Computed values

compound  symmetry  case  method  strain energy [meV atom⁻¹]  avg. in-plane stress (+ = tension) [GPa]
trigonal selenium  P3221, trigonal  (11-20) plane strained biaxially by +3.6%, remaining dimensions unchanged  r2SCAN+rVV10  14.88  2.423